Calculated properties

Crystal, System, Method, Remark, "top of the proposed energy profile, referenced to the individually adsorbed reactants [eV]"
"Langmuir–Hinshelwood step RuCl2(CO)3* + Al* → RuCl(CO)3* + AlCl* on Al-precovered (14.9 Al per nm²), Al-terminated RuAl(100)", simulation cell of 1.61 nm² in the surface plane, rev-vdW-DF2, this method missed its lab check on clean surfaces' barriers; the surface itself rearranges; it may split as it lands; the layer is metastable; no saddle was found on the path, 0.23
reaction of adsorbed H2O with adsorbed O to form 2 adsorbed OH on aluminum-terminated NiAl(100), -, optB88-vdW//rev-vdW-DF2, "the same calculation in rev-vdW-DF2 missed its lab check; no saddle, as the path falls straight to the products", 0.04